DFT results

[r2SCAN+rVV10] C8H10CuN4O6 (P-1, #2): nearest neighbours (O–H) = 0.97 Å, nearest neighbours (N–H) = 1.02 Å, nearest neighbours (C–H) = 1.07 Å, nearest neighbours (C–O) = 1.23 Å, nearest neighbours (C–N) = 1.33 Å, nearest neighbours (Cu–O) = 1.95 Å
[DFT (r2SCAN)] Sc6NiAl2 (P-62m): nearest neighbours (Sc–Ni) = 2.60 Å, nearest neighbours (Sc–Al) = 2.98 Å